We ran MACE-MPA-0 (machine-learned potential) on Ba₂CuIrGe₆ (space group Amm2, No. 38) (remark: without LO-TO splitting) and found that its highest optical phonon frequency at Γ is 198 cm-1.
When Cs₂NaIrCl₆ (space group Fm3̄m, No. 225) (uniaxial [110] strain of +0.8%) is calculated with r2SCAN meta-GGA, the softest optical mode frequency at q = 0 (negative if unstable) is 51.70 cm-1, the one-third of the trace of the high-frequency dielectric tensor is 3.067 and the orientationally averaged refractive index in the long-wavelength limit is 1.751.
We ran GLLB-SC on BaPb₃S₄ (space group Cmmm, No. 65) (uniaxial [010] strain of -0.8%) and found that its calculated bandgap is 1.83 eV.
When BaSr₂Mg₂O₅ (space group C2/m, No. 12) is calculated with HSE06 hybrid DFT, the calculated bandgap is 4.62 eV.
We ran DFT (PBEsol) on A15 V₃Rh and found that its λ is 0.323 and its mean free path of electrons at 300 K is 5.033 nm.
When Na3AsS4 (space group Pmn21) is calculated with rVV10 (remark: doubtful: it includes the strain energy of another functional's geometry), the formation enthalpy is -0.82 eV per atom.
We ran HSE06 hybrid DFT on MgCd₂Te₃ (space group Cmc2₁, No. 36) and found that its mass per unit volume is 5.023 g/cm3, its mean nearest-neighbour (NN) spacing is 2.811 Å, its unit-cell edge length a is 13.84 Å, its b is 7.990 Å, its c-axis length is 7.556 Å and its avg. NN distance at the Cd site (4 neighbors) is 2.843 Å.
When Hg₂Zn₆S₅Se₃ (space group P3m1, No. 156) is calculated with HSE06 hybrid DFT (remark: doubtful: it includes the strain energy of another functional's geometry), the formation enthalpy is -0.74 eV per atom.